First-principles data

Calculations on ordered Ga0.2Al0.8N (space group R3m, No. 160) with PET-OMat-S (machine-learned potential) yield a G_VRH of 120.6 GPa, a polycrystalline Young's modulus (Hill) of 297.6 GPa, an elastic stiffness coefficient c11 of 380.8 GPa, an elastic stiffness coefficient c12 of 105.5 GPa, an elastic stiffness coefficient c13 of 72.33 GPa and an elastic stiffness coefficient c33 of 414.3 GPa.
Calculations on Be2N3P (space group Cmc21, No. 36) (at 2.5 GPa) with AM05 yield a mean atomic volume of 8 A^3/atom.
With DFT-PBEsol, we obtain for CN2Sr (space group C2/m, No. 12) a G_VRH of 14.72 GPa, a polycrystalline Young's modulus (Hill) of 40.96 GPa, a maximum phonon frequency at Γ (simulation cell) of 2045 1/cm, a Poisson's ratio ν_H in the Hill approximation of 0.391, a longitudinal wave velocity of the polycrystalline aggregate of 5.124 km s⁻¹ and an aggregate shear-wave velocity V_S of 2.169 km s⁻¹.
Calculations on S4TeZr (space group P2/m, No. 10) with rev-vdW-DF2 yield a mean atomic volume of 24 A^3/atom.
Calculations on Cu4RhTi (space group F-43m, No. 216) with PET-OMAD-S (machine-learned potential) yield a mean atomic volume of 12 A^3/atom.
Calculations on Li5Cl4F (space group R-3m) with DFT (r2SCAN) yield an average electron effective mass of 0.89 m_e.
Calculations on Mo6N (space group P-31m) with r2SCAN-L yield a mean atomic volume of 14 A^3/atom.
With PET-MAD-S 1.6 (machine-learned potential), we obtain for CdPbSe2 (space group R-3m, No. 166) a formation energy from the elements of -0.7 eV/atom.
Calculations on Ba3Nb2O9Sr (space group P-3m1, No. 164) with DFT-PBEsol yield a maximum phonon frequency at Γ (simulation cell) of 819.6 1/cm.
Calculations on BiGaS3 (space group P21/m, No. 11) with MACE-MPA-0 (machine-learned potential) (remark: without LO-TO splitting) yield a maximum zone-center phonon frequency (no LO-TO splitting) of 383 1/cm.
Calculations on Zr2Ru3In (space group P4/mmm) with DFT-PBEsol yield a B_0 of 194 GPa.
Calculations on Ga2InN3 (space group Imm2, No. 44) with AM05 yield a formation energy from the elements of -0.4 eV/atom.
Calculations on B5PAsSb3 (space group R3m) (+1.5% biaxial strain in the (10-10) plane) with hybrid DFT (HSE06) yield a mean atomic volume of 16 A^3/atom.
With DFT (r2SCAN), we obtain for CoO6Pt3 (space group Cmmm, No. 65) (at 4 GPa) (remark: not the ground state) a mean atomic volume of 11 A^3/atom.
Calculations on CsKLi2Se4Zr (space group P2, No. 3) (-3% uniaxial strain along [100]) with hybrid DFT (HSE06) yield a calculated minimum vertical band gap of 3.437 eV.
Calculations on Zn2GeSiSb2As2 (space group C2) with hybrid DFT (HSE06) yield a hole effective mass (harmonic mean over directions) of 0.136 m_e and a ΔH_mix relative to Zn2GeSiAs4 (I-4) and Zn2GeSiSb4 (I-4) of 31.87 meV per atom.